According to DD-PBE0 on HSE06 geometries, In on Ga's site next to Mn on Ga's site in wurtzite GaN (P63mc) (charge -1, spin 5/2, about Cs symmetry, nucleus: N with 2 Ga at 1.88 to 1.89 Å, 1 Mn at 2.06 Å and 1 In at 2.08 Å, 2.06 Å from the atom with the most spin) has a ¹⁴N isotropic hyperfine coupling constant of 1.59 MHz, a ¹⁴N anisotropic hyperfine constant b (A∥ = a + 2b) of 0.34 MHz, a ¹⁴N quadrupole coupling constant e²qQ/h of -1.39 MHz and a Voronoi spin population of the atom of 0.077 electrons. According to r2SCAN+rVV10, the reaction Hf-O + H2 → Hf-H + H-O of one molecule with one Hf-O bond in HfAl2O5 with an amorphous structure (at one representative 2.11 Å Hf–O bond, attacked Hf coordinated by 8 O, leaving O by 2 Al and 1 Hf at 106° and 113° to that bond) (remark: a learned potential made the glass; other bonds change too; the attacked bond doesn't fully break) has a zero-point vibrational energy (ZPVE) correction to the saddle-point energy relative to the free molecule and the gas-free glass of 0.19 eV and a ZPE correction to the reaction energy (from the gas-phase molecule and pristine glass) of 0.27 eV. According to binary-encounter-Bethe (BEB) theory on G0W0 levels//ωB97X-D3(BJ), gaseous GaMe (name: methylgallium) (remark: not checked against measurements) has a total cross section for ionization by electron impact at 8 eV of 0.0222 Å², a total cross section for ionization by electron impact at 10 eV of 0.540 Å², a total cross section for ionization by electron impact at 12 eV of 1.01 Å², a total cross section for ionization by electron impact at 15 eV of 1.93 Å², a total cross section for ionization by electron impact at 20 eV of 3.56 Å² and a total cross section for ionization by electron impact at 30 eV of 5.56 Å². According to HSE06 (partly with r2SCAN force constants) + T-matrix and Boltzmann transport, interstitial Cr in 3C-SiC (F-43m) (charge +1, 5 unpaired electrons, no free-carrier scattering, 1e20 defects/cm³) (remark: the same calculation in r2SCAN missed its lab check on dopants that give free carriers; the defect's scattering is probably a little low; leaves out scattering by the defect's spin or reorientation; may not be converged in the phonon mesh) has a κ_L (300 K, massless defect, IFC perturbation only) of 321 W m⁻¹ K⁻¹.